Simulation summary

According to PET-MAD-S 1.6 (machine-learned potential), ordered Cd0.25Hg0.25Zn0.5Se [Pm] has a shear modulus (Hill average) of 19.74 GPa, a Young's modulus (Hill average) of 52.63 GPa, a highest zone-centre vibration of the computed cell of 209.0 cm⁻¹, a Poisson's ratio (Hill average) of 0.333, a longitudinal speed of sound in a polycrystal of 3.597 km/s and a transverse speed of sound in a polycrystal of 1.801 km/s.
At the SevenNet-l3i5 (machine-learned potential) level, ordered Sn0.5Ge0.5Se0.5Te0.5 [R3m] shows a shear modulus (Hill average) of 14.58 GPa, a Young's modulus (Hill average) of 38.19 GPa, an elastic constant C11 of 67.98 GPa, an elastic constant C12 of 23.97 GPa, an elastic constant C13 of 25.20 GPa and an elastic constant C33 of 34.45 GPa.
At the SevenNet-0 (machine-learned potential) level, HfZn3Al3 [R-3m] shows a shear modulus (Hill average) of 29.57 GPa, a Young's modulus (Hill average) of 78.93 GPa, an elastic constant C11 of 133.7 GPa, an elastic constant C12 of 65.12 GPa, an elastic constant C13 of 53.94 GPa and an elastic constant C33 of 108.5 GPa.
According to PET-OMat-S (machine-learned potential), ZrV3Mo2Ge4 [Amm2] has a shear modulus (Hill average) of 72.12 GPa, a Young's modulus (Hill average) of 188.3 GPa, a highest zone-centre vibration of the computed cell of 306.7 cm⁻¹, an energy of mixing from V2MoGe2 and Zr2MoGe2 in the P4/mbm structure of 36.63 meV/atom, a Poisson's ratio (Hill average) of 0.305 and a longitudinal speed of sound in a polycrystal of 5.764 km/s.